compound, space group, case, theory, remark, isotropic hyperfine coupling constant of ⁶⁷Zn [MHz], b(⁶⁷Zn) (hyperfine convention A∥ = a + 2b) [MHz]
indium gallium zinc oxide InGaZnO₄, P2/m, "H–Zn defect pair (Hᵢ–Zn_Ga), Ga and Zn ordered in rows, charge +1, spin 1/2, about C1 symmetry, nucleus: Zn with 5 O at 1.93 to 2.17 Å, part of the defect, 2.06 Å from the atom with the most spin", PBEsol on HSE06 geometries, the isotropic part lacks core polarization, -9.25, -1.03
wurtzite ZnO, P63mc, "N on O's site, charge +1, spin 1, about C1 symmetry, nucleus: Zn with 3 O at 1.93 to 1.96 Å and 1 N at 2.01 Å, 2.01 Å from the atom with the most spin, mean of 2 alike", PBEsol on HSE06 geometries, this charge is never the stable one; the isotropic part lacks core polarization, -14.2, 2.17